Simulation summary

When a nitrogen dopant on a selenium site in monoclinic Ga₂Se₃ (at (0.16, 0.08, 0.38) on Wyckoff site 4a, growth optimized to form this defect) is calculated with r2SCAN with HSE06 band edges (remark: further charges may be stable), the E_form (EF at midgap) is 1.78 eV.
We ran r2SCAN with HSE06 band edges on O vacancy in Ca2MgWO6 (P21/c) (site 4e at 0.26 0.72 0.45, in the growth that favours it most) (remark: further charges may be stable) and found that its E_form (EF at midgap) is -0.25 eV.
When a selenium dopant on a sulfur site in orthorhombic PdS₂ (at the chemical potential limit most favorable to the defect) is calculated with r2SCAN+rVV10 with HSE06 band edges, the E_form (EF at midgap) is 0.09 eV.
We ran r2SCAN+rVV10 with HSE06 band edges on Ga vacancy in Cu3Ga3Te4Se2 (C2) (site 4c at 0.21 0.99 0.47, in the growth that favours it most) (remark: further charges may be stable) and found that its E_form (EF at midgap) is 1.07 eV.
We ran r2SCAN with HSE06 band edges on a copper dopant on a beryllium site in wurtzite BeSe (at the chemical potential limit most favorable to the defect) (remark: further charges may be stable) and found that its E_form (EF at midgap) is -0.30 eV.
When a fluorine dopant on a selenium site in Ga₂SbSe₄ (No. 126) (at the chemical potential limit most favorable to the defect) is calculated with r2SCAN+rVV10 with HSE06 band edges, the E_form (EF at midgap) is 1.28 eV.
We ran r2SCAN+rVV10 with HSE06 band edges on Sb on Te's site in beta-TeO2 (Pbca) (in the growth that favours it most) and found that its E_form (EF at midgap) is 0.83 eV.
We ran r2SCAN+rVV10 with HSE06 band edges on an aluminum antisite on the indium site in In₂AlAs₃ (No. 119) (at the chemical potential limit most favorable to the defect) and found that its E_form (EF at midgap) is 0.06 eV.